{"compound": "Ba4LaZr3O12", "space_group": "Im-3m", "method": "DFT (r2SCAN)", "average QTAIM atomic volume of Ba [Å³]": 23.9, "average QTAIM atomic volume of La [Å³]": 16.3, "average QTAIM atomic volume of Zr [Å³]": 10.0, "average QTAIM atomic volume of O [Å³]": 14.8}